A surface Ti atom (bonded to 5 N, and to O of the adsorbate; 0.1 Å below the adsorbate-free surface's top heavy atom; one of 2 alike) beside intact adsorbed MeSO3H on bare TiN (100) substrate (θ = 0.86 nm⁻²) was studied in r2SCAN+rVV10 (remark: at best metastable, as a reacted form is lower), where its shortest Ti–N bond length equals 2.03 Å, its d_max(Ti–N) equals 2.13 Å and its Ti–O(ads) bond length equals 2.40 Å.